{"formula": "Tl6Se2S", "sg": "C2/m", "xc": "r2SCAN+rVV10", "number of electrons in occupied 6s states per Tl atom": 1.7, "centroid of the occupied Tl 6s PDOS (E_VBM = 0) [eV]": -5.18, "number of electrons in occupied 6p states per Tl atom": 1.2, "number of electrons in occupied 4p states per Se atom": 4.5, "centroid of the occupied Se 4p PDOS (E_VBM = 0) [eV]": -2.34, "number of electrons in occupied 3p states per S atom": 4.6}
{"formula": "BeCeLaN3", "sg": "P21/m", "xc": "DFT (r2SCAN)", "number of electrons in occupied 5d states per La atom": 1.4, "centroid of the occupied La 5d PDOS (E_VBM = 0) [eV]": -2.19, "number of electrons in occupied 4f states per La atom": 0.2, "centroid of the occupied La 4f PDOS (E_VBM = 0) [eV]": -1.34, "number of electrons in occupied 5d states per Ce atom": 1.7, "centroid of the occupied Ce 5d PDOS (E_VBM = 0) [eV]": -2.25}